aqueous-phase Si–N bond cleavage by H2O, aided by F⁻, in the SiN_x model cluster Si(OH)₃-N(SiH₃)₂, with 3 extra water molecules treated explicitly, 1 mol L⁻¹ etchant, direct pathway involving no adduct by r2SCAN-D4/SMD//B3LYP-D4 (remark: this method missed its lab check; the change with temperature is unreliable; ωB97M-V's Si-N barriers are far below those from measured etch rates) -> log10 k (Eyring, per bond, k in s⁻¹, 80 °C, 1 M etchant) -1.5
wet-etch step in which aqueous HF₂⁻ breaks the SiH(OH)-Si bond on a Si(100)-like edge of the H-capped Si10 cage, 3 additional explicit water molecules, 1 M etchant, associative mechanism by r2SCAN-D4/SMD//B3LYP-D4 (remark: this method missed its lab check; the change with temperature is unreliable; the vibrations don't confirm a saddle) -> log10 k (Eyring, per bond, k in s⁻¹, 80 °C, 1 M etchant) 3.8
water-induced Ga–P bond scission in aqueous Ga(OH)₂(H₂O)-PH₂ (a molecular model of GaP), 1 further explicit water, in pure water, hydrolysis by DLPNO-CCSD(T)/CBS//B3LYP-D4 plus ωB97M-V/SMD solvation (remark: this method missed its lab check; the change with temperature is unreliable; the metal has fewer neighbors than in many solids, so may react far more easily than its film; the metal may hold too few waters; ωB97M-V's barriers on metals are below measured ones) -> log10(k_Eyring/s⁻¹) per bond at 80 °C in pure water -0.4, log10(k_Eyring/s⁻¹) per bond at 160 °C in pure water 0.6
the aqueous cleavage of the Si-O bond of Si(OH)3-OSiH3 (a cluster model of SiO2) by OH⁻, 1 further explicit water, etchant at 1 mol/L, associative path by DLPNO-CCSD(T)/CBS//B3LYP-D4 plus ωB97M-V/SMD solvation (remark: this method missed its lab check; the change with temperature is unreliable; with so few waters the separated reactants lie too high, so the etchant seems too reactive) -> log10 k (Eyring, per bond, k in s⁻¹, 80 °C, 1 M etchant) 5.0
Si–Si oxidation by ClO⁻(aq) in silicon modeled as the Si(SiH₃)F₂-SiH₃ cluster, 3 extra explicit H2O, [etchant] = 1 M, multistep oxidation pathway by DLPNO-CCSD(T)/CBS//B3LYP-D4 plus ωB97M-V/SMD solvation (remark: this method missed its lab check; the change with temperature is unreliable; rough, as its top isn't a saddle) -> log10 k (Eyring, per bond, k in s⁻¹, 80 °C, 1 M etchant) 5.2
aqueous-phase silicon–germanium bond oxidation of Si(GeH₃)(OH)₂-GeH₃ (a model cluster for SiGe) with H₂O₂ as the oxidant and F⁻ present, 1 mol dm⁻³ preassociated etchant, 3 further water molecules treated explicitly, oxidation in more than one elementary step by PBE0-D3(BJ)/SMD//B3LYP-D4 (remark: this method missed its lab check; the change with temperature is unreliable; ωB97M-V's barriers for Ge and SiGe are far above those from measured etch rates) -> log₁₀(k_TST/s⁻¹) per bond (80 °C, [preassociated etchant] = 1 M) 4.5
aqueous cleavage of the In-O bond of In(OH)2(H2O)-OZn(OH)(H2O)2 (a cluster model of an oxide of In, Ga, Zn or Sn, such as IGZO or ITO) by H2O2 (keeping its O-O bond), with 3 extra explicit water molecules and 1 M etchant, route where the new group first attaches to the metal by PBE0-D3(BJ)/SMD//B3LYP-D4 (remark: this method missed its lab check; the change with temperature is unreliable; the metal has fewer neighbors than in many solids, so may react far more easily than its film; the metal may hold too few waters; ωB97M-V's barriers on metals are below measured ones; forms with a further bridge, which can be much lower, were left out) -> log10 k (Eyring, per bond, k in s⁻¹, 80 °C, 1 M etchant) 6.7
aqueous-phase Si–H scission by OH⁻ in the Si(SiH₃)₂(OH)-H cluster model of Si, 3 additional explicit water molecules, 1 M etchant, associative mechanism by DLPNO-CCSD(T)/CBS//B3LYP-D4 plus ωB97M-V/SMD solvation (remark: this method missed its lab check; the change with temperature is unreliable) -> log10 k (Eyring, per bond, k in s⁻¹, 80 °C, 1 M etchant) 2.6
Si–O bond cleavage in Si(OH)₃-OSi(OSiH₃)₃ (a cluster model of SiO₂) by HF in aqueous solution, 3 additional explicit water molecules, 1 M etchant, associative mechanism by r2SCAN-D4/SMD//B3LYP-D4 (remark: this method missed its lab check; the change with temperature is unreliable) -> log10 k (Eyring, per bond, k in s⁻¹, 80 °C, 1 M etchant) 3.3
oxidation by aqueous Br₂ of the Si–Si bond in silicon modeled as a Si(OH)₃–SiH₃ cluster, one-step oxidation pathway at c_etchant = 1 M, model with 3 additional explicit H₂O by PBE0-D3(BJ)/SMD//B3LYP-D4 (remark: this method missed its lab check; the change with temperature is unreliable) -> log10 k (Eyring, per bond, k in s⁻¹, 80 °C, 1 M etchant) 3.1
attack of H₃PO₄(aq) that breaks the Si–N bond of Si(OH)F₂-NHSiH₃ (a cluster representing silicon nitride), 3 additional explicit water molecules, 1 M etchant, associative mechanism by LC-ωPBE-D3(BJ)/SMD//B3LYP-D4 (remark: this method missed its lab check; the change with temperature is unreliable; ωB97M-V's Si-N barriers are far below those from measured etch rates) -> log10 k (Eyring, per bond, k in s⁻¹, 80 °C, 1 M etchant) 6.9, log10 k (Eyring, per bond, k in s⁻¹, 160 °C, 1 M etchant) 5.8
acid hydrolysis of the Al–N bond in the AlN cluster model Al(OH)₂(H₂O)-NHAl(OH)₂(H₂O) by aqueous H₃O⁺, reactants plus 3 explicit H2O, etchant conc. 1 M, hydrolysis route by PBE0-D3(BJ)/SMD//B3LYP-D4 (remark: this method missed its lab check; the change with temperature is unreliable; the metal has fewer neighbors than in many solids, so may react far more easily than its film; the metal may hold too few waters; ωB97M-V's barriers on metals are below measured ones; forms with a further bridge, which can be much lower, were left out) -> log10 k (Eyring, per bond, k in s⁻¹, 80 °C, 1 M etchant) 4.5, log10 k (Eyring, per bond, k in s⁻¹, 160 °C, 1 M etchant) 5.8
the aqueous cleavage of the In-O bond of In(OH)2(H2O)-OSn(OH)3 (a cluster model of an oxide of In, Ga, Zn or Sn, such as IGZO or ITO) by HCl, 3 further explicit waters, etchant at 1 mol/L, its parts already together, a path on which the metal first binds the new group by r2SCAN-D4/SMD//B3LYP-D4 (remark: this method missed its lab check; the change with temperature is unreliable; the metal has fewer neighbors than in many solids, so may react far more easily than its film; the metal may hold too few waters; ωB97M-V's barriers on metals are below measured ones; forms with a further bridge, which can be much lower, were left out) -> log₁₀(k_TST/s⁻¹) per bond (80 °C, [preassociated etchant] = 1 M) 6.7
acid hydrolysis of the Si–Cl bond in SiCl(OH)₂-Cl by aqueous H₃O⁺, 3 additional explicit water molecules, 1 M etchant, associative mechanism by ωB97M-V/C-PCM//B3LYP-D4 (remark: this method missed its lab check; the change with temperature is unreliable; probably too high, as the hydronium must stay beside the bond) -> log10 k (Eyring, per bond, k in s⁻¹, 80 °C, 1 M etchant) 0.5, log10 k (Eyring, per bond, k in s⁻¹, 160 °C, 1 M etchant) 0.8
the aqueous cleavage of the In-As bond of InCl2(H2O)-AsH2 (a cluster model of InAs) by acid hydrolysis with H3O⁺, 3 further explicit waters, etchant at 1 mol/L, hydrolysis by r2SCAN-D4/SMD//B3LYP-D4 (remark: this method missed its lab check; the change with temperature is unreliable; the metal has fewer neighbors than in many solids, so may react far more easily than its film; the metal may hold too few waters; ωB97M-V's barriers on metals are below measured ones) -> log10 k (Eyring, per bond, k in s⁻¹, 80 °C, 1 M etchant) 1.5, log10 k (Eyring, per bond, k in s⁻¹, 160 °C, 1 M etchant) 1.7
In–P bond cleavage in In(OH)₂(H₂O)-PH₂ (a cluster model of InP) by HF in aqueous solution, no further explicit waters, etchant at 1 mol/L, a path on which the metal first binds the new group by ωB97M-V/C-PCM//B3LYP-D4 (remark: this method missed its lab check; the change with temperature is unreliable; the metal has fewer neighbors than in many solids, so may react far more easily than its film; the metal may hold too few waters; ωB97M-V's barriers on metals are below measured ones) -> log10 k (Eyring, per bond, k in s⁻¹, 80 °C, 1 M etchant) -4.2
H₃O⁺-assisted cleavage of the Si-O bond in the HSQ model cluster SiH(OH)₂-OSiH₃ by aqueous HF, 3 additional explicit water molecules, 1 M preassociated etchant, associative pathway by r2SCAN-D4/SMD//B3LYP-D4 (remark: this method missed its lab check; the change with temperature is unreliable) -> log₁₀(k_TST/s⁻¹) per bond (80 °C, [preassociated etchant] = 1 M) 3.0
OH⁻-induced splitting of the Si–Si linkage in SiH(SiH₃)₂-SiH₃ (a molecular model of silicon) in water with N(CH₃)₄⁺ present, 3 additional explicit water molecules, 1 M preassociated etchant, associative pathway by r2SCAN-D4/SMD//B3LYP-D4 (remark: this method missed its lab check; the change with temperature is unreliable) -> log₁₀(k_TST/s⁻¹) per bond (80 °C, [preassociated etchant] = 1 M) 2.2
OH⁻-mediated Si–N bond breaking in the Si(NHSiH₃)(OH)₂-NHSiH₃ cluster model of silicon nitride in water, 3 additional explicit water molecules, 1 M etchant, associative mechanism by LC-ωPBE-D3(BJ)/SMD//B3LYP-D4 (remark: this method missed its lab check; the change with temperature is unreliable; ωB97M-V's Si-N barriers are far below those from measured etch rates) -> log10 k (Eyring, per bond, k in s⁻¹, 80 °C, 1 M etchant) 2.3
wet-etch step in which aqueous H₂O₂ breaks the Al-O bond of the Al₂O₃ cluster model Al(OH)₂(H₂O)-OAl(OH)₂(H₂O) while keeping its own O-O bond, with 3 extra explicit water molecules and 1 M etchant, route where the new group first attaches to the metal by DLPNO-CCSD(T)/CBS//B3LYP-D4 plus ωB97M-V/SMD solvation (remark: this method missed its lab check; the change with temperature is unreliable; the metal has fewer neighbors than in many solids, so may react far more easily than its film; the metal may hold too few waters; ωB97M-V's barriers on metals are below measured ones; forms with a further bridge, which can be much lower, were left out) -> log10 k (Eyring, per bond, k in s⁻¹, 80 °C, 1 M etchant) 1.6
the aqueous cleavage of the Si-O bond of Si(OH)3-OSi(OH)3 (a cluster model of SiO2) by OH⁻, 2 further explicit waters, etchant at 1 mol/L, associative path by ωB97M-V/C-PCM//B3LYP-D4 (remark: this method missed its lab check; the change with temperature is unreliable) -> log10 k (Eyring, per bond, k in s⁻¹, 80 °C, 1 M etchant) 6.1
the aqueous cleavage of the Si-Si bond of Si(AsH2)(SiH3)(OH)-SiH3 (a cluster model of silicon with arsenic) by HF, 3 further explicit waters, etchant at 1 mol/L, associative path by r2SCAN-D4/SMD//B3LYP-D4 (remark: this method missed its lab check; the change with temperature is unreliable) -> log10 k (Eyring, per bond, k in s⁻¹, 80 °C, 1 M etchant) -3.0
the aqueous cleavage of the Zr-O bond of Zr(OH)3-OZr(OH)3 (a cluster model of ZrO2) by NH2OH (by its O), 3 further explicit waters, etchant at 1 mol/L, direct path with no adduct by ωB97M-V/C-PCM//B3LYP-D4 (remark: this method missed its lab check; the change with temperature is unreliable; the metal has fewer neighbors than in many solids, so may react far more easily than its film; the metal may hold too few waters; ωB97M-V's barriers on metals are below measured ones; forms with a further bridge, which can be much lower, were left out) -> log10 k (Eyring, per bond, k in s⁻¹, 80 °C, 1 M etchant) 2.7
aqueous cleavage of the Si-O bond of Si(OH)2F-OSi(OH)3 (a cluster model of SiO2) by water (helped by acetic acid), 3 additional explicit water molecules, 1 M etchant, associative mechanism by r2SCAN-D4/SMD//B3LYP-D4 (remark: this method missed its lab check; the change with temperature is unreliable) -> log10 k (Eyring, per bond, k in s⁻¹, 80 °C, 1 M etchant) 4.4